| Compound | Case | Theory | Remark | AIM atomic charge of the reacting O at the TS geometry [e] | AIM atomic charge of the reacting Si at the TS geometry [e] | AIM atomic charge of the reacting C at the TS geometry [e] | AIM atomic charge of the reacting F at the TS geometry [e] |
|---|---|---|---|---|---|---|---|
| a-SiO₂ (4.1 OH/nm²) | etch step (*O)3SiF + CHF3(g) → (*O)2SiF2 + *OCHF2 (CHF3 breaking the Si-O back bond), Si site with initial bond lengths Si-F 1.58 Å and Si-O 1.60, 1.61, 1.63 Å, breaking the 1.63 Å bond, 1.45 nm² cell | r2SCAN+rVV10 | one patch of a glass that a learned potential made; one site of one small amorphous model; the reference surface relaxed to a lower form; the saddle may be that of another motion; the surface is metastable, as it has a lower form; charges from the smooth valence density | -1.61 | 3.27 | 1.59 | -0.83 |